Computed values

Task: estimate the PBEsol+D3(BJ) result for Lu$_{2}$CdS$_{4}$ thiospinel.
Answer: hole mass (harmonic mean over directions) 0.405 m_e, shear modulus (Hill average) 20.62 GPa, Young's modulus (Hill average) 56.81 GPa, elastic constant C11 91.37 GPa and elastic constant C12 70.51 GPa

Task: estimate the GFN1-xTB (tight binding) result for C3Si2 (R3m).
Answer: hole mass (harmonic mean over directions) 0.940 m_e

Q: What does PBE+D3(BJ) give for Ga$_{2}$SeS (P6$_{3}$mc) (ε$_{biax}$ = -1% in the (0001) plane)?
A: The hole mass (harmonic mean over directions) is 0.341 m_e, the energy relative to the unstrained cell is 2.023 meV/atom and the mean in-plane stress, positive in tension is -1.276 GPa.

Task: estimate the DFT (PBEsol) result for HfGeSi$_{2}$O$_{8}$ (Pmmm).
Answer: hole mass (harmonic mean over directions) 1.715 m_e

Q: What does GFN1-xTB (tight binding) give for GeSi$_{15}$ (Amm2) (ε$_{biax}$ = +0.5% in the (010) plane)?
A: The hole mass (harmonic mean over directions) is 0.304 m_e, the energy relative to the unstrained cell is 0.564 meV/atom and the mean in-plane stress, positive in tension is 0.821 GPa.

Q: What does DFT (PBEsol) give for Sr2ZrTiO6 (Amm2) (on the lattice of Ba2ZrTiO6) (remark: doubtful)?
A: The hole mass (harmonic mean over directions) is 1.468 m_e.

Q: What does DFT-LDA give for ScGe$_{2}$SbSe$_{5}$ (P3m1)?
A: The hole mass (harmonic mean over directions) is 0.945 m_e.

Q: What does DFT-LDA give for Zn$_{2}$SnGeN$_{4}$ (Pc) (-0.75% axial strain in the [001] direction) (remark: doubtful: the differences between the cells may be largely numerical noise or rounding)?
A: The hole mass (harmonic mean over directions) is 0.297 m_e.

Q: What does DFT (PBE) give for NaScHf$_{2}$O$_{6}$ (I$\bar{4}$2m) (P = 4 GPa)?
A: The hole mass (harmonic mean over directions) is 1.232 m_e.

Q: What does DFT (PBEsol) give for Sr2HfTiO6 (I4/m) (-1% biaxial strain in the (001) plane) (remark: doubtful)?
A: The hole mass (harmonic mean over directions) is 1.857 m_e.

Task: estimate the DFT-LDA result for WMoSe$_{3}$Te (P3m1) (-0.75% axial strain in the [11$\bar{2}$0] direction).
Answer: hole mass (harmonic mean over directions) 1.178 m_e

Task: estimate the DFT (PBE) result for Li$_{2}$TaNbO$_{6}$ (R$\bar{3}$).
Answer: hole mass (harmonic mean over directions) 1.740 m_e

Task: estimate the DFT (PBE) result for wurtzite MgTe (ε$_{biax}$ = +0.75% in the (0001) plane).
Answer: hole mass (harmonic mean over directions) 0.407 m_e, energy relative to the unstrained cell 0.671 meV/atom and mean in-plane stress, positive in tension 0.434 GPa

Q: What does rev-vdW-DF2 give for MgGeHf$_{2}$O$_{6}$ (R3)?
A: The hole mass (harmonic mean over directions) is 5.186 m_e.

Q: What does DFT (PBE) give for a two-dimensional crystal of BiSbSeTe$_{2}$ (uniaxial ΔL/L$_{0}$ = +0.8% along the in-plane direction orthogonal to a shortest lattice vector) (remark: doubtful: the k-points may have missed a band edge, or a crossing of bands)?
A: The hole mass (harmonic mean over directions) is 1.042 m_e.

Task: estimate the GFN1-xTB (tight binding) result for Mo$_{2}$SSe$_{3}$ (Pmn2$_{1}$) (ε$_{biax}$ = -2.4% in the (001) plane, all other strains zero) (remark: doubtful: it relaxed to a cell whose proportions differ from the given one's by over 8%).
Answer: hole mass (harmonic mean over directions) 1.487 m_e, energy relative to the unstrained cell 11.94 meV/atom and mean in-plane stress, positive in tension -4.245 GPa

Q: What does DFT (PBE) give for Li$_{2}$TiWO$_{6}$ (R3)?
A: The hole mass (harmonic mean over directions) is 1.890 m_e.

Q: What does DFT (PBEsol) give for TiSiO$_{4}$ (P$\bar{4}$2$_{1}$m)?
A: The hole mass (harmonic mean over directions) is 1.814 m_e.

Task: estimate the PBE+D3 result for GeSiO4 (P21).
Answer: hole mass (harmonic mean over directions) 2.439 m_e

Q: What does PBEsol+D3 give for double perovskite Cs$_{2}$AgInF$_{6}$ (remark: doubtful)?
A: The hole mass (harmonic mean over directions) is 1.860 m_e.

Task: estimate the DFT-LDA result for BaSrHfTiO6 (Pmm2) (remark: doubtful).
Answer: hole mass (harmonic mean over directions) 1.190 m_e

Task: estimate the DFT (PBEsol) result for SnSi4C5 (P3m1).
Answer: hole mass (harmonic mean over directions) 0.598 m_e, shear modulus (Hill average) 151.3 GPa, Young's modulus (Hill average) 361.6 GPa, elastic constant C11 424.3 GPa and elastic constant C12 98.05 GPa

Task: estimate the WC result for MgTa2O6 (P42/mnm) (at 16 GPa).
Answer: hole mass (harmonic mean over directions) 1.792 m_e

Q: What does PBE+U give for YFeO$_{3}$ (R$\bar{3}$)?
A: The hole mass (harmonic mean over directions) is 1.177 m_e and the largest spin moment on one atom is 4.285 μB.